When an O atom (bonded to 2 In and 2 Ga; 2.67 Å from the defect) at an O vacancy holding two H (charge +2; as one H on metal and a hydroxyl; the missing O was bonded to 2 In and 2 Ga; nearest metals Ga at 1.8 Å, In at 2.0 Å, Ga at 2.4 Å, In at 2.6 Å and In at 3.7 Å) in a-InGaZnO$_{4}$ (cooling rate 270 K/ps) is calculated with LAK on r2SCAN geometries (remark: such values missed their lab check; a learned potential made the glass), the oxygen-17 quadrupolar coupling C_Q is 4.18 MHz.